Simulation summary

| compound | space group | functional | result |
|---|---|---|---|
| CsTiP2S8 | Cc | r²SCAN+rVV10 | splitting of the top two valence bands 0.00 eV |
| sodium indium tungstate | P2/c | r²SCAN shifted to the HSE06 gap | optical absorption edge at 1 μm⁻¹ (direct transitions only) 4.83 eV; theoretical onset energy in excess of the band gap E_g 0.05 eV; optical absorption edge at 10 μm⁻¹ (direct transitions only) 5.08 eV; α at 589 nm (direct transitions only) 0.00 per μm; ideal solar cell efficiency for a 0.5 μm thick absorber with direct absorption only 0.0 % |
| Zr2CuGa3 | Cm | r2SCAN | ΔH_f -0.60 eV per atom |
| Ac4PtSe3 | Cmmm | r²SCAN+rVV10 | DOS(E_F) (with SOC) 0.63 per eV per atom |
| GaVO3 | Cmcm | HSE06 | largest unsigned sphere-projected magnetic moment among vanadium sites 1.58 Bohr magnetons |
| Sr8Pt2Au3 | Cmmm | r2SCAN | orbital-resolved DOS at E_F for Sr 4d (eV⁻¹ per Sr atom) 0.67; orbital-resolved DOS at E_F for Pt 5d (eV⁻¹ per Pt atom) 0.086; orbital-resolved DOS at E_F for Au 5d (eV⁻¹ per Au atom) 0.030 |
| Ba3Fe2Ge4O14 | C2 | r²SCAN+U | G 35.6 GPa; elastic modulus 94.4 GPa; Poisson's ratio 0.33; crystallographic density D_x 5.17 g/cc; bulk modulus of elasticity 88.3 GPa; universal elastic anisotropy index 1.2 |
| Fe4Co3 | R-3m | r2SCAN | average volume per atom 11.4 A^3/atom |
| Ca2HfNbN4 | P2/m | r2SCAN | C46 11.4 GPa |
| SrAu2Br8 | I422 | r²SCAN+rVV10 | Bader volume averaged over Sr sites 19.5 Å^3; Bader volume averaged over Au sites 21.8 Å^3; Bader volume averaged over Br sites 33.6 Å^3 |
| Tl2Ge3Cl8 | C2/m | r²SCAN+rVV10 | Tl-site V_zz -7.00 ×10²¹ V/m²; electric field gradient asymmetry η at the thallium nucleus 0.43 |
| K2CeThSe4 | P2/m | r²SCAN+rVV10 | nearest-neighbour bond length d(Th–Se) 2.94 Å; nearest-neighbour bond length d(Ce–Se) 3.01 Å; nearest-neighbour bond length d(K–Se) 3.25 Å |
| NbW | Cmmm | r2SCAN | ΔH_f -0.04 eV per atom |
| CsCa(N3)3·H2O | P-1 | r2SCAN | hole effective mass at 17° from [1−10] 3.5 m0; hole effective mass at 15° from [101] 11 m0; hole effective mass at 15° from [11−1] 26 m0 |
| Zn2FeRh3O8 | R-3m | r²SCAN+U | average spin moment per Fe atom including induced moments 5 Bohr magnetons |
| Ag3Sc2GeSe6 | C2/m | r2SCAN | ΔH_f -0.87 eV per atom |
| Sc2Zn3Ge3 | Pmmm | r2SCAN | hyperbolic bandwidth 0.00 eV; ⟨ε_2^inter⟩ (800–2500 nm) 49 |
| CsAsS | C2/m | r²SCAN+rVV10 | nearest-neighbour bond length d(As–S) 2.18 Å; nearest-neighbour bond length d(Cs–S) 3.46 Å |
| Y4PtZn2Al | R-3m | r2SCAN | reflectance at 450 nm 50 %; reflectance at 550 nm 48 %; reflectance at 633 nm 50 %; reflectance at 650 nm 50 % |
| CaCoNpO6 | P-31c | r²SCAN+U | effective mass of electrons 45.00 m0 |
| Cs2FeTe3 | Cmcm | r²SCAN+rVV10 | nearest-neighbour bond length d(Fe–Te) 2.53 Å; nearest-neighbour bond length d(Cs–Te) 3.85 Å |
| Y4Sn2Sb | I-42d | r2SCAN | DOS(E_F) (with SOC) 0.62 per eV per atom |
| BiGa(SeO3)3 | P212121 | r2SCAN | effective mass of electrons along the crystallographic b axis 2.1 m0; electron effective mass along c 3.0 m0; electron mass parallel to the a-axis 8.6 m0 |
| MgZr2Pt2 | P4/mbm | r2SCAN | 400–700 nm absorption cross section per volume of a sphere in water in the small-particle limit 15 μm²/μm³; 700–1350 nm absorption cross section per volume of a sphere in water in the small-particle limit 5.7 μm²/μm³ |